{"formula": "gaseous La(SH)", "case": "name: (sulfanyl)lanthanum", "xc": "ωB97X-D3(BJ)", "distance between the lanthanum and sulfur atoms [angstrom]": 2.616}